Relaxed structures from a DFT study of S on P's site at the P core of the Lomer edge dislocation in InP (F-43m)

They can include metastable forms and reference structures, such as a clean host or a free molecule. Learned potentials proposed many of the starting structures, and made any amorphous part.

The defect in the dipole's cell (In280P279S, charge +1), relaxed in r2SCAN:
560
Lattice="20.6708 -20.9767 -2.0937 20.6722 20.9767 2.0832 0 0 16.707" pbc="T T T"
In 20.704 -18.762 -0.006
P 22.861 -17.261 -0.006
P 18.729 -17.211 -0.005
In 21.262 -12.774 -0.006
In 25.395 -12.804 -0.007
In 17.208 -12.646 -0.004
In 13.134 -12.448 -0.004
P 23.347 -11.263 -0.006
P 27.553 -11.348 -0.007
P 19.284 -11.203 -0.005
P 11.024 -11.096 -0.003
P 15.233 -11.097 -0.004
In 8.958 -6.916 -0.001
In 13.097 -6.916 -0.003
In 17.191 -6.833 -0.004
In 21.201 -6.742 -0.006
In 25.356 -6.737 -0.007
In 29.58 -6.652 -0.007
In 33.799 -6.65 -0.007
P 11.026 -5.533 -0.003
P 6.938 -5.433 -0.002
P 15.114 -5.434 -0.003
P 19.127 -5.228 -0.005
P 23.238 -5.226 -0.006
P 27.415 -5.176 -0.007
P 35.968 -5.173 -0.008
P 31.692 -5.059 -0.008
In 9.657 -1.222 -0.003
In 12.396 -1.225 -0.003
In 1.571 -0.763 0
In 5.727 -0.845 -0.001
In 16.32 -0.848 -0.004
In 20.476 -0.77 -0.005
In 24.686 -0.738 -0.006
In 38.704 -0.734 -0.01
In 28.969 -0.648 -0.008
In 34.42 -0.644 -0.009
P 20.232 -20.209 2.084
In 23.124 -15.784 2.082
In 19.003 -15.742 2.082
P 21.111 -14.251 2.082
P 25.28 -14.312 2.081
P 17.118 -14.081 2.084
In 19.297 -9.756 2.084
In 23.363 -9.76 2.082
In 27.546 -9.798 2.081
In 11.027 -9.691 2.086
In 15.22 -9.693 2.084
P 8.926 -8.324 2.086
P 13.124 -8.322 2.085
P 17.274 -8.254 2.084
P 25.451 -8.256 2.081
P 21.315 -8.22 2.083
P 29.62 -8.206 2.081
In 11.026 -4.125 2.086
In 7.071 -4.013 2.086
In 14.983 -4.017 2.085
In 18.898 -3.766 2.083
In 23.016 -3.741 2.082
In 27.262 -3.663 2.081
In 36.122 -3.657 2.079
In 31.691 -3.508 2.08
P 9.076 -2.574 2.085
P 12.976 -2.575 2.086
P 5.259 -2.281 2.087
P 16.791 -2.279 2.084
P 20.882 -2.222 2.083
P 25.047 -2.208 2.082
P 38.341 -2.208 2.079
P 29.364 -2.116 2.081
P 34.022 -2.113 2.08
In 8.504 2.008 2.086
In 13.538 2.007 2.084
In 4.213 2.182 2.088
In 17.831 2.179 2.083
In 22.011 2.21 2.083
In 26.105 2.248 2.082
In 37.285 2.251 2.078
In 29.916 2.761 2.079
In 33.468 2.761 2.08
P 11.021 3.208 2.085
P 6.459 3.611 2.087
P 15.585 3.612 2.084
P 19.854 3.716 2.084
P 23.986 3.764 2.083
P 27.807 4.073 2.079
P 35.577 4.07 2.079
P 31.692 4.474 2.079
In 8.941 8.009 2.086
In 13.094 8.008 2.086
In 17.313 8.172 2.086
In 21.452 8.199 2.085
In 25.513 8.328 2.083
In 29.589 8.528 2.082
P 11.02 9.606 2.086
P 15.158 9.628 2.086
P 19.367 9.712 2.086
P 23.433 9.77 2.085
P 27.486 9.877 2.083
In 25.536 14.149 2.087
In 17.353 14.246 2.089
In 21.517 14.244 2.088
P 23.593 15.747 2.082
P 19.478 15.751 2.082
In 20.704 -18.759 4.17
P 22.861 -17.259 4.17
P 18.729 -17.209 4.171
In 21.262 -12.774 4.171
In 25.395 -12.804 4.17
In 17.209 -12.646 4.172
In 13.134 -12.448 4.173
P 23.347 -11.263 4.17
P 27.553 -11.348 4.169
P 19.284 -11.203 4.172
P 11.024 -11.096 4.173
P 15.233 -11.098 4.173
In 8.958 -6.916 4.173
In 13.097 -6.916 4.173
In 17.191 -6.833 4.173
In 21.201 -6.742 4.171
In 25.356 -6.737 4.17
In 29.58 -6.652 4.169
In 33.799 -6.65 4.167
P 11.026 -5.534 4.174
P 6.939 -5.433 4.173
P 15.114 -5.434 4.173
P 19.127 -5.228 4.172
P 23.238 -5.226 4.171
P 27.415 -5.176 4.169
P 35.968 -5.173 4.167
P 31.692 -5.059 4.168
In 9.657 -1.222 4.173
In 12.396 -1.224 4.174
In 1.571 -0.763 4.175
In 5.728 -0.845 4.174
In 16.32 -0.848 4.172
In 20.476 -0.769 4.171
In 24.686 -0.737 4.17
In 38.704 -0.734 4.167
In 28.969 -0.647 4.169
In 34.419 -0.643 4.168
P 7.937 0.616 4.175
P 14.111 0.62 4.173
P 3.755 0.735 4.176
P 18.291 0.737 4.172
P 22.484 0.767 4.171
P 26.7 0.828 4.17
P 36.69 0.827 4.168
P 30.575 1.379 4.169
P 32.808 1.38 4.169
In 11.018 4.803 4.173
In 6.653 5.104 4.175
In 15.387 5.102 4.173
In 19.589 5.189 4.172
In 23.713 5.229 4.171
In 27.698 5.505 4.169
In 35.692 5.507 4.167
In 31.695 5.827 4.169
P 8.919 6.443 4.174
P 13.122 6.442 4.173
P 17.434 6.665 4.173
P 21.603 6.724 4.171
P 25.597 6.893 4.17
P 29.589 7.135 4.169
P 33.8 7.136 4.168
In 11.018 11.169 4.174
In 15.16 11.18 4.173
In 19.348 11.219 4.172
In 23.424 11.222 4.17
In 27.505 11.283 4.17
P 17.261 12.721 4.173
P 25.447 12.72 4.169
P 13.091 12.771 4.174
P 21.402 12.754 4.171
In 19.703 17.242 4.172
In 23.822 17.218 4.17
P 21.836 18.756 4.171
P 20.231 -20.205 6.26
In 23.124 -15.783 6.259
In 19.003 -15.741 6.26
P 21.111 -14.25 6.259
P 25.281 -14.312 6.258
P 17.117 -14.08 6.261
In 19.297 -9.756 6.26
In 23.363 -9.761 6.259
In 27.547 -9.799 6.258
In 11.028 -9.691 6.261
In 15.22 -9.693 6.261
P 8.927 -8.323 6.261
P 13.124 -8.322 6.261
P 17.274 -8.254 6.261
P 25.452 -8.257 6.258
P 21.315 -8.22 6.259
P 29.621 -8.206 6.257
In 11.026 -4.125 6.262
In 7.072 -4.015 6.259
In 14.983 -4.017 6.262
In 18.899 -3.766 6.26
In 23.016 -3.741 6.259
In 27.262 -3.663 6.258
In 36.122 -3.659 6.254
In 31.692 -3.509 6.257
P 9.076 -2.574 6.262
P 12.976 -2.576 6.262
P 5.259 -2.281 6.265
P 16.791 -2.279 6.261
P 20.882 -2.222 6.26
P 25.047 -2.208 6.259
P 38.342 -2.209 6.26
P 29.365 -2.116 6.257
P 34.023 -2.113 6.257
In 8.505 2.009 6.262
In 13.539 2.007 6.262
In 4.214 2.185 6.263
In 17.831 2.179 6.26
In 22.011 2.209 6.259
In 26.105 2.248 6.259
In 37.284 2.254 6.255
In 29.916 2.761 6.258
In 33.468 2.762 6.258
P 11.021 3.209 6.262
P 6.46 3.612 6.263
P 15.586 3.613 6.262
P 19.854 3.716 6.259
P 23.986 3.764 6.259
P 27.807 4.074 6.26
P 35.576 4.072 6.257
P 31.691 4.475 6.258
In 8.941 8.009 6.262
In 13.095 8.008 6.261
In 17.313 8.172 6.259
In 21.452 8.199 6.258
In 25.513 8.328 6.256
In 29.589 8.528 6.256
P 11.02 9.606 6.262
P 15.158 9.628 6.26
P 19.368 9.712 6.258
P 23.433 9.77 6.255
P 27.486 9.877 6.256
In 25.536 14.149 6.25
In 17.353 14.246 6.255
In 21.517 14.244 6.253
P 23.594 15.747 6.259
P 19.478 15.751 6.262
In 20.705 -18.758 8.348
P 22.861 -17.259 8.347
P 18.729 -17.208 8.348
In 21.262 -12.774 8.348
In 25.395 -12.803 8.347
In 17.207 -12.646 8.349
P 23.347 -11.263 8.347
P 27.555 -11.348 8.346
P 19.283 -11.203 8.349
P 15.231 -11.097 8.35
In 8.959 -6.917 8.349
In 13.097 -6.917 8.35
In 17.19 -6.834 8.349
In 21.201 -6.742 8.348
In 25.357 -6.737 8.346
In 29.582 -6.653 8.345
In 33.801 -6.652 8.343
P 19.127 -5.229 8.348
P 23.238 -5.227 8.347
P 27.416 -5.176 8.346
P 35.97 -5.173 8.345
P 31.694 -5.061 8.345
In 9.658 -1.222 8.35
In 1.572 -0.755 8.349
In 5.73 -0.841 8.35
In 16.32 -0.848 8.349
In 20.476 -0.77 8.348
In 24.686 -0.738 8.347
In 38.703 -0.727 8.343
In 28.969 -0.648 8.346
In 34.419 -0.643 8.345
P 14.11 0.619 8.35
P 18.291 0.736 8.348
P 22.485 0.766 8.347
P 26.701 0.826 8.347
P 36.688 0.83 8.344
P 30.575 1.378 8.346
P 32.809 1.379 8.346
In 19.589 5.185 8.348
In 23.715 5.226 8.347
In 27.695 5.509 8.348
In 35.69 5.509 8.345
In 31.692 5.83 8.346
P 17.437 6.666 8.349
P 21.604 6.721 8.344
P 25.591 6.899 8.348
P 29.585 7.139 8.347
P 33.797 7.137 8.346
In 11.017 11.168 8.35
In 15.156 11.177 8.346
In 19.336 11.218 8.336
In 23.435 11.222 8.332
In 27.509 11.28 8.341
P 17.256 12.721 8.343
P 21.403 12.742 8.348
P 25.452 12.722 8.338
P 13.091 12.771 8.349
In 19.703 17.244 8.345
In 23.823 17.221 8.339
In 13.131 -12.446 8.351
P 11.019 -11.094 8.351
P 11.025 -5.533 8.351
P 6.94 -5.431 8.351
P 15.114 -5.434 8.35
In 12.396 -1.226 8.35
P 7.939 0.617 8.351
P 3.757 0.738 8.352
In 11.019 4.803 8.351
In 6.653 5.104 8.352
In 15.388 5.102 8.35
P 8.92 6.444 8.351
P 13.123 6.444 8.35
P 21.836 18.756 8.35
P 20.232 -20.206 10.437
In 23.124 -15.783 10.436
In 19.002 -15.741 10.437
P 21.111 -14.25 10.436
P 25.281 -14.312 10.435
P 17.117 -14.08 10.438
In 19.296 -9.756 10.437
In 23.364 -9.76 10.435
In 27.549 -9.798 10.435
In 11.019 -9.69 10.439
In 15.217 -9.693 10.438
P 8.914 -8.32 10.439
P 13.119 -8.323 10.438
P 17.271 -8.255 10.438
P 25.453 -8.257 10.435
P 21.314 -8.221 10.436
P 29.625 -8.207 10.434
In 11.026 -4.125 10.439
In 7.072 -4.014 10.44
In 14.984 -4.017 10.438
In 18.899 -3.767 10.437
In 23.016 -3.741 10.436
In 27.263 -3.664 10.434
In 36.124 -3.658 10.433
In 31.693 -3.509 10.434
P 9.076 -2.574 10.439
P 12.976 -2.576 10.439
P 5.265 -2.277 10.44
P 16.791 -2.279 10.437
P 20.882 -2.222 10.436
P 25.047 -2.209 10.435
P 38.34 -2.203 10.432
P 29.366 -2.117 10.434
P 34.024 -2.114 10.433
In 8.505 2.009 10.44
In 13.538 2.006 10.438
In 4.214 2.185 10.441
In 17.83 2.176 10.436
In 22.011 2.207 10.436
In 26.106 2.246 10.435
In 37.284 2.255 10.432
In 29.916 2.76 10.434
In 33.468 2.762 10.434
P 11.021 3.208 10.439
P 6.46 3.612 10.44
P 15.585 3.611 10.438
P 19.854 3.713 10.435
P 23.986 3.761 10.434
P 27.806 4.072 10.435
P 35.576 4.073 10.434
P 31.691 4.475 10.434
In 8.942 8.009 10.44
In 13.095 8.006 10.439
In 17.31 8.166 10.439
In 21.454 8.177 10.437
In 25.51 8.33 10.437
In 29.584 8.531 10.435
P 11.023 9.607 10.439
P 15.161 9.629 10.437
P 19.38 9.71 10.423
P 23.415 9.777 10.425
P 27.478 9.883 10.435
In 25.546 14.143 10.417
In 17.346 14.239 10.425
In 21.524 14.298 10.354
P 23.61 15.75 10.444
P 19.47 15.75 10.452
In 20.704 -18.758 12.526
P 22.861 -17.259 12.524
P 18.729 -17.209 12.525
In 21.262 -12.774 12.525
In 25.395 -12.803 12.524
In 17.207 -12.646 12.526
In 13.131 -12.446 12.527
P 23.347 -11.263 12.524
P 27.554 -11.348 12.523
P 19.283 -11.203 12.526
P 11.019 -11.094 12.527
P 15.231 -11.097 12.526
In 8.959 -6.917 12.53
In 13.097 -6.917 12.527
In 17.19 -6.833 12.526
In 21.201 -6.742 12.525
In 25.357 -6.737 12.523
In 29.581 -6.653 12.523
In 33.8 -6.652 12.523
P 11.025 -5.534 12.527
P 6.94 -5.431 12.528
P 15.114 -5.434 12.527
P 19.127 -5.229 12.525
P 23.238 -5.227 12.524
P 27.416 -5.176 12.523
P 35.97 -5.174 12.521
P 31.694 -5.061 12.522
In 9.658 -1.222 12.527
In 12.396 -1.225 12.527
In 1.573 -0.755 12.534
In 5.73 -0.841 12.531
In 16.32 -0.848 12.526
In 20.476 -0.77 12.525
In 24.687 -0.739 12.524
In 38.703 -0.727 12.522
In 28.969 -0.649 12.523
In 34.42 -0.643 12.522
P 7.939 0.618 12.528
P 14.11 0.619 12.526
P 3.757 0.738 12.53
P 18.291 0.736 12.525
P 22.485 0.765 12.524
P 26.701 0.825 12.524
P 36.688 0.83 12.521
P 30.575 1.377 12.522
P 32.809 1.379 12.522
In 11.018 4.802 12.527
In 6.653 5.104 12.529
In 15.386 5.1 12.526
In 19.587 5.18 12.525
In 23.718 5.22 12.524
In 27.696 5.507 12.523
In 35.69 5.509 12.522
In 31.692 5.829 12.522
P 8.92 6.444 12.528
P 13.123 6.442 12.527
P 17.436 6.663 12.526
P 21.605 6.713 12.525
P 25.592 6.897 12.524
P 29.585 7.138 12.523
P 33.797 7.137 12.522
In 19.277 11.149 12.525
In 11.023 11.167 12.527
In 15.163 11.172 12.527
In 23.484 11.173 12.523
In 27.495 11.285 12.523
P 17.275 12.732 12.526
P 25.432 12.743 12.523
P 13.101 12.771 12.527
S 21.402 12.758 12.524
In 23.826 17.236 12.524
In 19.707 17.263 12.526
P 21.839 18.766 12.524
P 20.232 -20.21 14.612
In 23.124 -15.783 14.613
In 19.002 -15.742 14.614
P 21.111 -14.251 14.613
P 25.28 -14.312 14.612
P 17.117 -14.081 14.615
In 19.297 -9.756 14.614
In 23.363 -9.76 14.612
In 27.546 -9.798 14.612
In 11.027 -9.691 14.617
In 15.22 -9.693 14.615
P 8.926 -8.322 14.618
P 13.124 -8.322 14.615
P 17.274 -8.254 14.614
P 25.452 -8.256 14.612
P 21.315 -8.22 14.613
P 29.621 -8.206 14.611
In 11.026 -4.125 14.616
In 7.071 -4.014 14.619
In 14.983 -4.017 14.615
In 18.898 -3.767 14.613
In 23.016 -3.742 14.612
In 27.262 -3.664 14.611
In 36.122 -3.659 14.612
In 31.692 -3.509 14.611
P 9.076 -2.574 14.615
P 12.976 -2.576 14.616
P 5.259 -2.281 14.616
P 16.791 -2.279 14.614
P 20.882 -2.222 14.613
P 25.047 -2.209 14.612
P 38.342 -2.209 14.605
P 29.365 -2.117 14.611
P 34.023 -2.114 14.609
In 8.505 2.009 14.618
In 13.538 2.006 14.615
In 4.214 2.185 14.619
In 17.83 2.177 14.614
In 22.012 2.207 14.613
In 26.106 2.246 14.612
In 37.284 2.254 14.609
In 29.916 2.76 14.61
In 33.468 2.762 14.61
P 11.021 3.208 14.616
P 6.46 3.612 14.617
P 15.585 3.611 14.615
P 19.855 3.713 14.615
P 23.986 3.761 14.614
P 27.807 4.072 14.611
P 35.576 4.072 14.61
P 31.691 4.474 14.61
In 8.942 8.009 14.616
In 13.095 8.006 14.615
In 17.31 8.166 14.614
In 21.453 8.177 14.612
In 25.509 8.33 14.61
In 29.583 8.531 14.61
P 11.023 9.607 14.616
P 15.162 9.629 14.617
P 19.38 9.71 14.627
P 23.414 9.777 14.622
P 27.478 9.883 14.611
In 25.546 14.144 14.628
In 17.347 14.241 14.628
P 19.472 15.75 14.599
P 23.609 15.751 14.603
In 21.525 14.295 14.693
P 7.936 0.616 16.705
P 14.11 0.619 16.703
P 3.755 0.735 16.706
P 18.291 0.736 16.702
P 22.484 0.765 16.702
P 26.7 0.826 16.701
P 36.69 0.827 16.696
P 30.576 1.377 16.699
P 32.809 1.379 16.698
In 11.019 4.803 16.704
In 6.653 5.104 16.706
In 15.388 5.102 16.702
In 19.589 5.186 16.702
In 23.715 5.226 16.701
In 27.695 5.509 16.697
In 35.69 5.508 16.699
In 31.692 5.829 16.698
P 8.92 6.444 16.705
P 13.123 6.443 16.704
P 17.437 6.666 16.703
P 21.604 6.721 16.705
P 25.592 6.899 16.698
P 29.585 7.139 16.698
P 33.798 7.137 16.698
In 11.017 11.168 16.705
In 15.156 11.177 16.707
In 19.337 11.218 16.715
In 23.435 11.222 16.715
In 27.509 11.281 16.705
P 17.257 12.721 16.709
P 21.403 12.743 16.701
P 25.452 12.722 16.707
P 13.091 12.771 16.705
In 19.703 17.243 16.706
In 23.822 17.22 16.709
P 21.836 18.756 16.699
